{"compound": "Zr2N2Se", "space_group": "#194", "method": "HISS", "volume [Å³ per atom]": 15.1}